DFT results

Q: What does PBEsol give for a (10-11)-oriented surface of Au2In3Sn in R-3m, no. 166 (8.0 Å thick)?
A: The average nearest-neighbor distance is 2.780 angstrom, the film thickness t from the outermost nuclear positions is 7.487 angstrom and the smallest interatomic separation is 2.677 angstrom.

Q: What does r2SCAN give for a (10-10)-oriented surface of CdS in P63/mmc, no. 194 (13.2 Å thick)?
A: The γ_surf is 0.59 J/m^2.

Q: What does r2SCAN give for the (10-10) surface of K2PtF6 in P-3m1 (10.2 Å film)?
A: The conduction band minimum below the vacuum level is 3.34 eV.

Q: What does r2SCAN give for GdY5 in Pm, no. 6?
A: The density of states N(E) averaged over approximately EF ± 0.4 eV is 0.961 states/eV per atom, the DOS spin polarization near EF is 0.96 % and the maximum atom-resolved spin moment is 7.664 μB.